Simulation summary

[LDA] polar orthorhombic (Pca21) HfO2 with Ca on 6.25% of the cation sites and Ta on 12.5% of the cation sites, stress-free, one quasi-random Hf26Ta4Ca2O64 cell, uniform polarization reversal through the tetragonal structure (remark: not checked against measurements): polarisation switching barrier = 62.8 meV per formula unit, energy of the switched state relative to the initial state, with the dopant sites unchanged = -13.4 meV per formula unit, Ps = ΔP/2 along the c axis = 56.3 μC cm⁻²
[HSE06 on r²SCAN+rVV10 geometries] wz-Al₀.₇₅Sc₀.₂₅N:Ca,Si with 2.08% Ca and 2.08% Si as percentages of all cation sites, cell relaxed to zero stress, single Al₃₄Sc₁₂SiCaN₄₈ SQS, all units switched together via the layered hexagonal phase (remark: not checked against measurements): polarisation switching barrier = 129.8 meV per formula unit
[PBEsol] selenium-substituted ZnO in the wurtzite structure at an anion-site concentration of 4.17%, free of stress, Zn₄₈O₄₆Se₂ per cell, easiest unconstrained route found for 180° polarization switching in 48 formula units (remark: not checked against measurements): polarisation switching barrier = 56.2 meV per formula unit
[r2SCAN] Pca2₁ ZrO₂ with 6.25% Er on cation sites, compensated by vacancies on 1.56% of O sites, film orientation (111), biaxial strain +2%, one Zr₃₀Er₂O₆₃ SQS, switching path: uniform, polar ↔ spacer layer swap (remark: not checked against measurements): polarisation switching barrier = 14.5 meV per formula unit, energy of the switched state relative to the initial state, with the dopant sites unchanged = 7.3 meV per formula unit, Ps = ΔP/2 along the c axis = 38.4 μC cm⁻²
[LDA] wurtzite ZnS containing 41.7 at.% cadmium relative to total cations, no applied stress, one quasirandom Zn₂₈Cd₂₀S₄₈ supercell, lowest-energy route found for polarity inversion of 48 f.u., path unconstrained (remark: not checked against measurements): polarisation switching barrier = 80.0 meV per formula unit
[PBEsol] polar orthorhombic (Pca21) HfO2 with Sc on 12.5% of the cation sites and Mo on 6.25% of the cation sites, stress-free, one quasi-random Hf26Sc4Mo2O64 cell, uniform polarization reversal with the polar and spacer layers swapping roles (remark: not checked against measurements; another path to the same state is lower): polarisation switching barrier = 56.5 meV per formula unit
[HSE06 on r²SCAN+rVV10 geometries] Ge-substituted Pca2₁ Hf₀.₂₅Zr₀.₇₅O₂, 3.12% of cation sites, 0 GPa, one Zr₂₄Hf₇GeO₆₄ quasirandom supercell, spatially uniform +P to −P switching, cross-plane oxygen motion through Pbcm (remark: not checked against measurements): polarisation switching barrier = 178.1 meV per formula unit
[HSE06 on r²SCAN+rVV10 geometries] Ba- and Nb-codoped o-HfO₂ (Pca2₁), Ba at 6.25% and Nb at 12.5% of the cation sublattice, 0 GPa, one Hf₂₆Nb₄Ba₂O₆₄ quasirandom supercell, spatially uniform +P to −P switching, cross-plane oxygen motion through Pbcm (remark: not checked against measurements): polarisation switching barrier = 110.3 meV per formula unit
[r2SCAN] polar orthorhombic (Pca21) Hf0.75Zr0.25O2 with Ca on 6.25% of the cation sites and compensating vacancies on 3.12% of the O sites, stress-free, one quasi-random Hf23Zr7Ca2O62 cell, uniform polarization reversal through the tetragonal structure (remark: not checked against measurements; the tetragonal structure is distorted): polarisation switching barrier = 51.2 meV per formula unit, energy of the switched state relative to the initial state, with the dopant sites unchanged = 38.7 meV per formula unit, Ps = ΔP/2 along the c axis = 43.3 μC cm⁻²
[LDA] wurtzite GaN with Be on 16.7% of the cation sites and Zr on 16.7% of the cation sites, stress-free, one quasi-random Ga32Be8Zr8N48 cell, lowest unconstrained path found for polarization reversal in 48 formula units (remark: not checked against measurements): polarisation switching barrier = 75.5 meV per formula unit
[HSE06 on r²SCAN+rVV10 geometries] Sr- and Ta-codoped o-HfO₂ (Pca2₁), Sr at 3.12% and Ta at 6.25% of the cation sublattice, no applied stress, one quasirandom Hf₂₉Ta₂SrO₆₄ supercell, lowest-energy route found for polarity inversion of 32 f.u., path unconstrained (remark: not checked against measurements): polarisation switching barrier = 67.7 meV per formula unit
[HSE06 on r²SCAN+rVV10 geometries] polar orthorhombic (Pca21) Hf0.5Zr0.5O2 with Zn on 3.12% of the cation sites and compensating vacancies on 1.56% of the O sites, (111) film at +2% biaxial strain, one quasi-random Zr16Hf15ZnO63 cell, uniform polarization reversal through the tetragonal structure (remark: not checked against measurements; the tetragonal structure is distorted): polarisation switching barrier = 31.8 meV per formula unit
[r2SCAN] La- and P-codoped o-HfO₂ (Pca2₁), La at 6.25% and P at 6.25% of the cation sublattice, zero stress, single Hf₂₈La₂P₂O₆₄ SQS, homogeneous polarization switching via the tetragonal phase (remark: not checked against measurements; the polar phase is strongly distorted; the tetragonal structure is no minimum here, so the path may pass by others): polarisation switching barrier = 49.3 meV per formula unit, energy of the switched state relative to the initial state, with the dopant sites unchanged = -28.6 meV per formula unit, Ps = ΔP/2 along the c axis = 34.0 μC cm⁻²
[r2SCAN] Sr- and Nb-codoped o-HfO₂ (Pca2₁), Sr at 3.12% and Nb at 6.25% of the cation sublattice, no applied stress, one quasirandom Hf₂₉Nb₂SrO₆₄ supercell, lowest-energy route found for polarity inversion of 32 f.u., path unconstrained (remark: not checked against measurements): polarisation switching barrier = 60.7 meV per formula unit
[PBEsol] vacancy-compensated Ca-doped wurtzite AlN (Ca on 6.25% of cation sites, vacancies on 2.08% of N sites), no applied stress, one quasirandom Al₄₅Ca₃N₄₇ supercell, lowest-energy route found for polarity inversion of 48 f.u., path unconstrained (remark: not checked against measurements): polarisation switching barrier = 72.7 meV per formula unit
[LDA] wz-AlN:Zn,Zr with 16.7% Zn and 16.7% Zr as percentages of all cation sites, (0001)-oriented film at 0% biaxial strain, single Al₃₂Zn₈Zr₈N₄₈ special quasirandom structure, lowest unconstrained polarization-switching path found for 48 formula units (remark: not checked against measurements): polarisation switching barrier = 70.5 meV per formula unit
[HSE06 on r²SCAN+rVV10 geometries] Pca2₁ Hf₀.₅Zr₀.₅O₂ with 6.25% Gd on cation sites, compensated by vacancies on 1.56% of O sites, (001) film, +2% biaxial strain, Hf₁₅Zr₁₅Gd₂O₆₃ SQS cell, homogeneous polarization switching via Pbcm with O crossing the cation planes (remark: not checked against measurements): polarisation switching barrier = 185.7 meV per formula unit
[PBEsol] wz-AlN:Ca,Hf with 16.7% Ca and 16.7% Hf as percentages of all cation sites, (0001)-oriented film at +1% biaxial strain, single Al₃₂Ca₈Hf₈N₄₈ special quasirandom structure, lowest unconstrained polarization-switching path found for 48 formula units (remark: not checked against measurements): polarisation switching barrier = 42.3 meV per formula unit
[r2SCAN] polar orthorhombic (Pca2_1) ZrO₂, Y on 3.12% of cation sites, Gd on 3.12% of cation sites, compensating O vacancies on 1.56% of O sites, zero stress, single Zr₃₀YGdO₆₃ SQS, homogeneous polarization switching via the tetragonal phase (remark: not checked against measurements): polarisation switching barrier = 32.6 meV per formula unit, energy of the switched state relative to the initial state, with the dopant sites unchanged = 16.7 meV per formula unit, Ps = ΔP/2 along the c axis = 46.0 μC cm⁻²
[PBEsol] Pca2₁ ZrO₂ with 6.25% Lu on cation sites, compensated by vacancies on 1.56% of O sites, (111)-oriented film at -2% biaxial strain, single Zr₃₀Lu₂O₆₃ special quasirandom structure, lowest unconstrained polarization-switching path found for 32 formula units (remark: not checked against measurements; its saddle is one of uniform reversal): polarisation switching barrier = 19.8 meV per formula unit
[LDA] Pca2₁ Hf₀.₂₅Zr₀.₇₅O₂ with 6.25% La on cation sites, compensated by vacancies on 1.56% of O sites, 0 GPa, one Zr₂₃Hf₇La₂O₆₃ quasirandom supercell, spatially uniform +P to −P switching, cross-plane oxygen motion through Pbcm (remark: not checked against measurements): polarisation switching barrier = 128.5 meV per formula unit, energy of the switched state relative to the initial state, with the dopant sites unchanged = 4.6 meV per formula unit, Ps = ΔP/2 along the c axis = 65.1 μC cm⁻²
[r²SCAN+rVV10] ferroelectric Pca21-phase ZrO₂ with uncompensated V_O (1.56% of O sites), (001) film at +2% biaxial strain (Zr₃₂O₆₃ cell), homogeneous polar-to-reversed-polar path via tetragonal symmetry (remark: not checked against measurements): polarisation switching barrier = 41.0 meV per formula unit, energy of the switched state relative to the initial state, with the dopant sites unchanged = 0.1 meV per formula unit, Ps = ΔP/2 along the c axis = 47.1 μC cm⁻²
[r²SCAN+rVV10] polar orthorhombic Hf₀.₅Zr₀.₅O₂ (Pca2₁) with N on 3.12% of anion sites, charge-compensated by vacancies on 1.56% of O sites, (111)-oriented film at +2% biaxial strain, single Hf₁₆Zr₁₆O₆₁N₂ special quasirandom structure, lowest unconstrained polarization-switching path found for 32 formula units (remark: not checked against measurements): polarisation switching barrier = 32.3 meV per formula unit
[LDA] polar o-phase HfO₂ (Pca2_1) doped with La on 6.25% of cation sites, with 1.56% of the O sites vacant for charge compensation and a further 1.56% vacant uncompensated, 0 GPa, one Hf₃₀La₂O₆₂ quasirandom supercell, spatially uniform +P to −P switching, cross-plane oxygen motion through Pbcm (remark: not checked against measurements; an electronic state is unsure; a structure wasn't relaxed in its final electronic state; sensitive to the k-mesh or electronic state): polarisation switching barrier = 139.2 meV per formula unit, energy of the switched state relative to the initial state, with the dopant sites unchanged = -0.4 meV per formula unit